First-principles data

- trigonal GaGeIO6 [P312, trigonal]: DFT (PBEsol) (remark: doubtful: two programs disagree under PBEsol) lowest optical phonon at the zone centre (negative if imaginary) 37.13 cm⁻¹